{"formula": "boron bismuthide (BBi)", "sg": "Im-3", "xc": "r2SCAN+rVV10", "mass density [g/cm³]": 8.34, "energy relative to competing phases [meV per atom]": 303, "E_coh per atom [eV/atom]": 4.12, "D(EF) [per eV per atom]": 0.32}
{"formula": "Ba2MgTeO6", "sg": "Fm-3m", "xc": "r²SCAN", "net magnetic moment μ [Bohr magnetons per atom]": 0.0}
{"formula": "HoCCl6", "sg": "P-1", "xc": "r2SCAN+rVV10", "formation energy from the elements [eV/atom]": -1.5}
{"formula": "BaZrO2", "sg": "P4/mmm", "xc": "r²SCAN", "mass density [g/cm³]": 6.13, "energy relative to competing phases [meV per atom]": 88, "E_coh per atom [eV/atom]": 6.26, "D(EF) [per eV per atom]": 0.15}